First-principles data

Mg₅PtV₁₂O₃₆ [P1̄]; r2SCAN meta-GGA; ε_elec from r2SCAN 5.46
Pb₂AlNbO₆ [Fm3̄m]; r2SCAN meta-GGA; ε_elec from r2SCAN 6.12
Ba₃PaTa₅O₁₈ [P321]; r2SCAN meta-GGA; ε_elec from r2SCAN 3.72
Cd2SF2 [P42/nmc]; r2SCAN meta-GGA; ε_elec from r2SCAN 3.98
PbTi₃O₇ [P2₁/m]; r2SCAN meta-GGA; ε_elec from r2SCAN 5.94
BaLuHO2 [P212121]; r2SCAN meta-GGA; ε_elec from r2SCAN 4.09
Ag₃PSe₄ [Pmn2₁]; r2SCAN meta-GGA; ε_elec from r2SCAN 8.21
CdBeSe₂ [I4̄2d]; r2SCAN meta-GGA; ε_elec from r2SCAN 6.14